First-principles data

r2SCAN gives hexagonal YPdSn (P-62m, hexagonal) a density of 7.99 g/cm³, an energy above competing phases of 5 meV/atom, a cohesive energy of 4.80 eV/atom and a states at Fermi level of 0.34 per eV per atom.

r2SCAN predicts that orthorhombic CoAl4 (Imma, orthorhombic) has a density of 3.64 g/cm³, an energy above competing phases of 49 meV/atom, a cohesive energy of 4.07 eV/atom and a states at Fermi level of 0.28 per eV per atom.

r2SCAN+rVV10 gives monoclinic In24MoAs7Te24 (Cm, monoclinic) a density of 5.79 g/cm³, an energy above competing phases of 79 meV/atom and a cohesive energy of 3.03 eV/atom.

r2SCAN predicts that monoclinic Ni3ZnB2 (C2/m, monoclinic) has a density of 7.93 g/cm³, an energy above competing phases of -14 meV/atom, a cohesive energy of 4.90 eV/atom and a states at Fermi level of 0.31 per eV per atom.

r2SCAN predicts that cubic Fe2Al3Si (Fd-3m, cubic) has a density of 4.75 g/cm³, an energy above competing phases of 8 meV/atom, a cohesive energy of 4.38 eV/atom and a states at Fermi level of 0.32 per eV per atom.

r2SCAN+rVV10 predicts that monoclinic LiSn4Te5 (C2/m, monoclinic) has a density of 6.22 g/cm³, an energy above competing phases of 4 meV/atom, a cohesive energy of 3.20 eV/atom and a states at Fermi level of 0.35 per eV per atom.

r2SCAN+rVV10 gives K3SbTe3 (P213) a density of 3.77 g/cm³, an energy above competing phases of -56 meV/atom and a cohesive energy of 2.79 eV/atom.

r2SCAN+rVV10 gives CaSn3S4 (Pm) a density of 4.53 g/cm³, an energy above competing phases of 56 meV/atom and a cohesive energy of 4.07 eV/atom.

r2SCAN predicts that monoclinic CaPbAl4O8 (P21, monoclinic) has a density of 4.24 g/cm³, an energy above competing phases of 32 meV/atom and a cohesive energy of 6.00 eV/atom.

r2SCAN gives cubic ZrW31 (Fm-3m, cubic) a density of 18.74 g/cm³, an energy above competing phases of 17 meV/atom, a cohesive energy of 7.89 eV/atom and a states at Fermi level of 0.31 per eV per atom.

r2SCAN gives triclinic CeHf7O16 (P-1, triclinic) a density of 9.55 g/cm³, an energy above competing phases of 33 meV/atom and a cohesive energy of 7.67 eV/atom.

r2SCAN+rVV10 gives GdAgTe2 (P-421m) a density of 7.25 g/cm³, an energy above competing phases of 1 meV/atom and a cohesive energy of 4.18 eV/atom. As measured, GdAgTe2 (tetragonal, GdAgTe2 type) has a density of 7.02 g/cm³ (X-ray).

r2SCAN gives triclinic FeHf14ZrO32 (P1, triclinic) a density of 9.50 g/cm³, an energy above competing phases of 29 meV/atom and a cohesive energy of 7.59 eV/atom.

r2SCAN+rVV10 predicts that olivine-type Mg2SiSe4 has a density of 4.03 g/cm³, an energy above competing phases of -26 meV/atom and a cohesive energy of 3.84 eV/atom.

r2SCAN predicts that orthorhombic ZrTaN3 (Ibca, orthorhombic) has a density of 8.49 g/cm³, an energy above competing phases of -20 meV/atom and a cohesive energy of 7.14 eV/atom.

r2SCAN predicts that tetragonal Zr6Pb2O (P4/mnc, tetragonal) has a density of 8.79 g/cm³, an energy above competing phases of 125 meV/atom, a cohesive energy of 5.49 eV/atom and a states at Fermi level of 0.56 per eV per atom.